Computed values

| Compound | Symmetry | System | Theory | Remark | Result |
|---|---|---|---|---|---|
| Sr2CuMn3P4 | P-4m2, tetragonal | - | SOGGA11 | - | magnetic moment 1.1 μB per atom |
| C20H14S2 | P21/c, monoclinic | at 3 GPa | SCC-DFTB+LJ (tight binding) | doubtful | hole mass (harmonic mean over directions) 5.008 m_e |